DFT results

With r²SCAN, we obtain for Na$_2$CuMgF$_6$ [P2$_1$/c, no. 14] a saturation magnetization of 0.10 T.

Calculations on Y$_2$Mg$_3$In [Fmmm, no. 69] with r²SCAN yield a saturation magnetization of 0.050 T and a P(E$_F$) of 7 %.

Calculations on Rb2NaPuBr6 [P21/c, monoclinic] with r2SCAN+U yield a saturation magnetization of 0.16 T.

Calculations on InNb$_4$Te$_8$ [Imm2, no. 44] with r2SCAN+rVV10 yield a saturation magnetization of 0.032 T.